r2SCAN gives La2Ni3ZnSi4 (space group C222) a lattice constant a of 5.794 Å, a lattice constant b of 5.810 Å and a lattice constant c of 9.825 Å.

MEAM (force field) predicts that a (100)-oriented surface of tetragonal Co3 Fe5 (space group I4/mmm, No. 139) (slab thickness = 5.9 Å) has a surface energy of 2.44 J/m².

HSE06 gives hexagonal Al3 Cu1 Nb2 (space group P6<sub>3</sub>/mmc, No. 194) a formation energy of -0.49 eV per atom.

HSE06 gives Sr substituting for K in KNaNb2O6 (space group Pm) (1 in 4) a calculated gap between filled and empty levels of 0.000 eV.

HSE06 predicts that neutral antisite Ga on the P sublattice (next to 2 Ga and 2 In) in orthorhombic Ga1 In5 P2 Sb4 (space group Pmm2, No. 25) (24-atom supercell) has a calculated gap between filled and empty levels of 0.000 eV.

evGW0@r2SCAN gives Cr substituting for Ta in Ta2O5 (space group Pmmn) (25% Cr) a calculated widest gap near the Fermi level of 2.827 eV and a calculated gap between filled and empty levels of 2.827 eV. Measurements on undoped Ta2O5 (phase not stated) find a band gap of 3.9 eV.

DD-r2SCANH predicts that In on the B site in tetragonal Ag2 Al1 B1 S4 (space group I-4, No. 82) (1 of 5 replaced) has a calculated widest gap near the Fermi level of 3.420 eV and a calculated gap between filled and empty levels of 3.420 eV.

SG4 predicts that monoclinic C1 N2 Ti3 (space group P2<sub>1</sub>/m, No. 11) has a density of states within about 0.4 eV of the Fermi level of 0.357 states/eV per atom.

HSEsol predicts that the (11-20) surface of Na2ThP2 (space group P-3m1) (10.9 Å film) has a calculated smallest direct gap of 1.689 eV.

vdW-DF3-opt1 gives W on the Sc site in rocksalt scandium monosulfide (1 of 16 replaced) a density of states within about 0.4 eV of the Fermi level of 0.537 states/eV per atom.

PBEsol+DMFT predicts that Mn on the Si site in chalcopyrite cadmium silicon phosphide (1 of 10 replaced) has a largest lasting moment of a d shell in the paramagnet of 3.572 μB and a largest instantaneous moment of a d shell of 3.790 μB.

SOGGA predicts that an ultrathin sheet of monoclinic Mn1 S6 Ta2 (space group C2/m, No. 12) (2-layer-thick film) has a density of states within about 0.2 eV of the Fermi level of 0.308 states/eV per atom, a spin polarisation near the Fermi level of -62.09 % and a largest spin moment on one atom of 1.567 μB.